(110) Ti$_{2}$RuAl surface (P4/mmm), slab thickness = 8.8 Å; SCAN; vacuum work function 4.61 eV